First-principles data

Formula; Space group; System; Functional; Remark; Result
fluorinated wurtzite ZnO(10-10) slab, 11.9 F per nm²; -; "O atom (bonded to H and C; donating an H bond to F) of intact adsorbed HCOOH, coverage 0.75 per nm²"; r2SCAN ΔSCF on r2SCAN+rVV10 geometries; "not checked against measurements; the surface is metastable, as it has a lower form; at best metastable, as a reacted form is lower"; "O 1s core-electron binding energy shift (ΔCEBE) relative to the O with bonded neighbours H and C in HCOOH vapour -0.29 eV; O 1s initial-state CLS relative to the O bonded to H and C in the free HCOOH molecule 1.21 eV; final-state (core-hole screening) contribution to ΔEB(O 1s), ref. O bonded to H and C in gaseous HCOOH -1.50 eV"
AlN(10-10), with one OH on each top Al and one H on each top N; -; "F atom (in F6W; bonded to W, and to Al of the surface; one of 2 alike) of reacted WF6 (turned into F6OW (with O from the slab, on Al)), coverage 1.08 per nm²"; r2SCAN ΔSCF on r2SCAN+rVV10 geometries; "not checked against measurements; the surface is metastable, as it has a lower form; other products may be lower"; "chemical shift ΔEb of the fluorine 1s binding energy relative to fluorine bonded to tungsten in WF₆ vapour -2.85 eV; ΔBE_initial(F 1s) vs. F bonded to W in WF₆(g) -1.78 eV; screening contribution to the F 1s binding energy shift with respect to F bound to W in gaseous WF₆ -1.07 eV"
Si(100)-(2×1):H (one H per dimer atom); -; reaction Si-H* + Sn(iPr)(NMe2)3 → Si-Sn(iPr)(NMe2)2* + HNMe2 (ligand exchange on a hydrogen-ended surface), 1.18 nm² cell; transition-state theory on rev-vdW-DF2//r2SCAN+rVV10; not checked against measurements; "log10 of the first-order rate constant in s⁻¹ for barrier crossing from the adsorbed state at 100 °C 9.0; log10 of the first-order rate constant in s⁻¹ for barrier crossing from the adsorbed state at 200 °C 9.8; log10 of the first-order rate constant in s⁻¹ for barrier crossing from the adsorbed state at 300 °C 10.3; log10 of the first-order rate constant in s⁻¹ for barrier crossing from the adsorbed state at 400 °C 10.6"
bimolecular oxidative-addition reaction between CuCl(g) and HBr(g) producing CuHBrCl(g); -; -; transition-state theory with Eckart tunneling on PBE0-D3(BJ)//ωB97X-D3(BJ); "the same calculation in ωB97M-V missed its lab check on rates; needs a change of spin, so may be far slower; may be far slower at low pressure; a path in another spin may be far faster"; "log10(k∞/cm³ molecule⁻¹ s⁻¹) at 100 °C on the triplet surface -39.8; log10(k∞/cm³ molecule⁻¹ s⁻¹) at 200 °C on the triplet surface -33.7; log10(k∞/cm³ molecule⁻¹ s⁻¹) at 300 °C on the triplet surface -29.7; log10(k∞/cm³ molecule⁻¹ s⁻¹) at 400 °C on the triplet surface -26.8"
first intermediate in Mo–O bond rupture by aqueous HF₂⁻ attack on a MoO₂(OH)–OMoO₂OH cluster representing MoO₃; -; "6 further explicit waters, etchant at 1 mol/L, a path on which the metal first binds the new group; at this point: with the bond whole and a new group other than water on the metal"; B3LYP-D4/C-PCM; -; "interatomic distance r(Mo-O) for the bond to the departing group 1.910 angstrom; Mo-F bond length (entering group) 1.931 angstrom; angle θ between the newly formed bond and the bond to the leaving group (LG) 153 deg"
the gas-phase dissociation Y(EtCp) → Y + EtCp; -; -; CCSD(T)//ωB97X-D3(BJ); "not checked against measurements; a ground state's spin is unsure; an atom's spin-orbit lowering may be too small"; bond cleavage energy at 0 K 4.24 eV
alpha-alumina; -; (N_{O}–Ge_{Al}) defect complex, charge +1, spin 1/2, about C1 symmetry, nucleus: Ge with 1 N at 1.85 Å and 5 O at 1.85 to 1.99 Å, part of the defect, 1.85 Å from the atom with the most spin; HSE06; the isotropic part lacks core polarization; "⁷³Ge Fermi contact hyperfine interaction 19.3 MHz; ⁷³Ge anisotropic hf coupling A_aniso (A∥ = A_iso + 2A_aniso) 0.34 MHz"
gaseous AuBr; -; name: gold monobromide; G0W0@ωB97X-D3(BJ)//ωB97X-D3(BJ); not checked against measurements; "binding energy of occupied level 1 counted down from the HOMO, degenerate levels counted once 9.8 eV; binding energy of occupied level 2 counted down from the HOMO, degenerate levels counted once 10.5 eV; binding energy of occupied level 3 counted down from the HOMO, degenerate levels counted once 11.9 eV; binding energy of occupied level 4 counted down from the HOMO, degenerate levels counted once 12.7 eV; binding energy of occupied level 5 counted down from the HOMO, degenerate levels counted once 13.3 eV; binding energy of occupied level 6 counted down from the HOMO, degenerate levels counted once 23.3 eV"
non-crystalline In–Ga–Zn oxide with [In]:[Ga]:[Zn] = 2:1:3; -; "O atom (bonded to 1 In, 1 Ga and 2 Zn; 2.50 Å from the defect) at an O vacancy with one H 2.6 Å away (charge -1; as H on metal; the missing O was bonded to 3 In and 1 Zn; the metals nearest to the vacant site are In at 1.8 Å, Zn at 2.3 Å, In at 2.3 Å, In at 2.6 Å and Zn at 2.8 Å)"; LAK on r2SCAN geometries; "such values missed their lab check; a learned potential made the glass; it may ionize in a larger cell; metals trap two of the electrons, and in HSE06 such forms are almost never as stable as charge +1"; ¹⁷O QCC (C_Q) -2.76 MHz
monoclinic hafnium oxide; #14; (Ta_{Hf}–In_{Hf}) defect complex, charge -1, spin 1/2, about C1 symmetry, nucleus: O with 3 Hf at 2.12 to 2.27 Å and 1 Ta at 2.18 Å, 2.18 Å from the atom with the most spin; PBEsol on HSE06 geometries; -; "¹⁷O isotropic hyperfine coupling constant 1.26 MHz; ¹⁷O dipolar hyperfine coupling T (A∥ = a_iso + 2T) -3.10 MHz; quadrupolar coupling constant χ of oxygen-17 1.08 MHz; Voronoi spin population of the atom 0.036 electrons"
HZO (HfZrO₄); #7; (N_{O}–Ga_{Hf}) defect complex, an ordered alloy, in its lowest form at each charge; DD-r2SCAN; "the supercell may bias an open shell's anisotropy; not checked against measurements"; "gradient of formation energy against tensile biaxial strain, (001) plane, charge +1, p-type limit (EF at VBM) -30 meV/%; formation energy strain slope, uniaxial tension ∥ [100], q = +1, EF − E_VBM = 0 -3 meV/%"
hydroxylated α-cristobalite SiO₂(101) (single silanols, 4.9 OH/nm²); -; "band of the wag of CH2 bonded to C and Zn (mixed with the rock of CH3 bonded to C; one mode per cell) at the reacting site after the step Hf-O-H* + ZnEt2 → Hf-O-ZnEt* + C2H6 (earlier: HfCl4 binds at O-H and loses Cl as HCl, then H2O replaces the grafted group's Cl with OH, releasing HCl (three times)), 1.6 nm² cell"; rev-vdW-DF2; "not checked against measurements; the product may have lower forms"; per-cell infrared absorption intensity for light polarized normal to the surface 0.7 km/mol